Calculated properties

We ran ωB97X-D3(BJ) on gaseous Ga(NMe2) (name: (dimethylamido)gallium) and found that its Hirshfeld charge on the Ga atom is 0.22 e and its Hirshfeld charge on the dimethylamido ligand is -0.22 e.

When gaseous GaCl(NMe2)⁻ (singlet, anion of: chloro(dimethylamido)gallium) is calculated with ωB97X-D3(BJ), the Hirshfeld charge on the Ga atom is -0.07 e, the Hirshfeld charge on the Cl atom is -0.47 e and the Hirshfeld charge on the dimethylamido ligand is -0.46 e.

When gaseous GaH2(PH3)⁺ (singlet, cation of: dihydrido(phosphine)gallium) is calculated with ωB97X-D3(BJ), the Hirshfeld charge on the Ga atom is 0.60 e, the Hirshfeld charge on each lone H on the central Ga is -0.05 e and the Hirshfeld charge on the phosphine ligand is 0.51 e.

We ran ωB97X-D3(BJ) on gaseous GaCl2(NEtMe)⁻ (doublet, anion of: dichloro(ethylmethylamido)gallium) and found that its Hirshfeld charge on the Ga atom is 0.17 e, its Hirshfeld charge on each Cl atom is -0.39 e, its Hirshfeld charge on the ethylmethylamido ligand is -0.39 e, its Hirshfeld spin population on the Ga atom is 0.66, its Hirshfeld spin population on each Cl atom is 0.10 and its Hirshfeld spin population on the ethylmethylamido ligand is 0.15.